{"formula": "rhombohedral Cr2CuInSe6", "sg": "R3", "xc": "GGA-PBEsol", "ρ [g/cm^3]": 6.317, "average nearest-neighbour interatomic distance [angstrom]": 2.486, "lattice constant a [angstrom]": 6.416, "c lattice constant [angstrom]": 16.73, "mean In-site bond distance (CN = 7) [angstrom]": 2.799}